First-principles data

Calculations on a Si adatom on Rh(111) with r2SCAN+rVV10 (remark: not checked against measurements; the slab's magnetism may be an artefact) yield an adsorption energy referenced to the isolated gas-phase atom (negative if bound) of -6.084 eV.
With r2SCAN+rVV10, we obtain for a single Os adatom on clean InAs(110) (remark: this method missed its lab check on metal adatoms; the adatom is metastable, as it's lower once it enters or rearranges the surface) an adsorption energy referenced to the isolated gas-phase atom (negative if bound) of -3.414 eV.